Computed values

Q: What does r²SCAN+rVV10 give for the reaction [C4H10N]* + HfCl4 → Cl* + [C4H10N]HfCl3 at a full inhibitor layer of butylamine (bound by BuNH2 + OH* → C4H10N* + H2O; 4.2 per nm²) on a-HfO$_{2}$ (6.7 OH/nm²) (slab cell with a surface area of 1.19 nm²) (remark: not checked against measurements; one patch of a glass that a learned potential made)?
A: The transition-state energy (relative to the separated reactants) is 0.04 eV, the activation barrier (from the adsorbed state) is 0.82 eV, the reaction energy (from the separated reactants to the adsorbed products) is -0.32 eV and the reaction energy (from the separated reactants to the separated products) is 0.33 eV.